Compound  Symmetry  Theory  High-frequency dielectric constant ε∞  RI  Optical birefringence  Below-gap reflectance  Electronic contribution to the polarizability [Å³ per formula unit]
BaSrSnO4  Cmcm  hybrid DFT (HSE06)  3.67  1.92  0.028  0.099  12.3